Calculated properties

formula  space group  functional  density [g/cm³]  energy above competing phases [meV/atom]  cohesive energy [eV/atom]
monoclinic MoSb2O8  P21, no. 4  r²SCAN  5.94  39  4.65
B3AsO6  P213  r2SCAN+rVV10  2.02  87  6.08